First-principles data

| formula | space group | functional | result |
|---|---|---|---|
| Zr2NbRu5Si2 | P4/mbm | r²SCAN | partial DOS of Zr 4d states at E_F per eV and Zr atom 0.53; partial DOS of Nb 4d states at E_F per eV and Nb atom 0.21; partial DOS of Ru 4d states at E_F per eV and Ru atom 0.55; partial DOS of Si 3p states at E_F per eV and Si atom 0.088 |
| In₃SrBa₅ | P6₃/mcm | r²SCAN | partial DOS of Ba 5d states at E_F per eV and Ba atom 0.81; partial DOS of Sr 4d states at E_F per eV and Sr atom 0.56; partial DOS of In 5s states at E_F per eV and In atom 0.015; partial DOS of In 5p states at E_F per eV and In atom 1.58 |
| La4NiPt2 | C2/m | r²SCAN | partial DOS of La 5d states at E_F per eV and La atom 0.77; partial DOS of La 4f states at E_F per eV and La atom 0.083; partial DOS of Ni 3d states at E_F per eV and Ni atom 0.25; partial DOS of Pt 5d states at E_F per eV and Pt atom 0.071 |
| Al₄Ti₂Hf₃ | C2/m | r²SCAN | partial DOS of Hf 5d states at E_F per eV and Hf atom 0.59; partial DOS of Ti 3d states at E_F per eV and Ti atom 1.28; partial DOS of Al 3p states at E_F per eV and Al atom 0.18 |
| In₅CoHo | P4/mmm | r²SCAN | partial DOS of Ho 5d states at E_F per eV and Ho atom 0.36; partial DOS of Co 3d states at E_F per eV and Co atom 0.68; partial DOS of In 5s states at E_F per eV and In atom 0.034; partial DOS of In 5p states at E_F per eV and In atom 0.18 |
| Al₂Ga₃Zn₃ | P-1 | r²SCAN | partial DOS of Zn 3d states at E_F per eV and Zn atom 0.013; partial DOS of Ga 4s states at E_F per eV and Ga atom 0.11; partial DOS of Ga 4p states at E_F per eV and Ga atom 0.32; partial DOS of Al 3p states at E_F per eV and Al atom 0.21 |
| CoScGe₂ | Pbam | r²SCAN | partial DOS of Sc 3d states at E_F per eV and Sc atom 0.39; partial DOS of Co 3d states at E_F per eV and Co atom 0.68; partial DOS of Ge 4s states at E_F per eV and Ge atom 0.024; partial DOS of Ge 4p states at E_F per eV and Ge atom 0.16 |
| Ti5NbN6 | C2/m | r²SCAN | partial DOS of Ti 3d states at E_F per eV and Ti atom 0.75; partial DOS of Nb 4d states at E_F per eV and Nb atom 0.61; partial DOS of N 2p states at E_F per eV and N atom 0.12 |
| Hf4Ni2S | C2/m | r²SCAN | partial DOS of Hf 5d states at E_F per eV and Hf atom 0.66; partial DOS of Ni 3d states at E_F per eV and Ni atom 0.32; partial DOS of S 3p states at E_F per eV and S atom 0.061 |
| NbPd14Ag | P4/mmm | r²SCAN | partial DOS of Nb 4d states at E_F per eV and Nb atom 0.31; partial DOS of Pd 4d states at E_F per eV and Pd atom 0.83; partial DOS of Ag 4d states at E_F per eV and Ag atom 0.061 |
| Au₂AgNiBa₆ | R3 | r²SCAN | partial DOS of Ba 5d states at E_F per eV and Ba atom 0.67; partial DOS of Ni 3d states at E_F per eV and Ni atom 0.14; partial DOS of Ag 4d states at E_F per eV and Ag atom 0.016; partial DOS of Au 5d states at E_F per eV and Au atom 0.022 |
| Al₂CoTi | Cmcm | r²SCAN | partial DOS of Ti 3d states at E_F per eV and Ti atom 0.91; partial DOS of Co 3d states at E_F per eV and Co atom 0.68; partial DOS of Al 3p states at E_F per eV and Al atom 0.19 |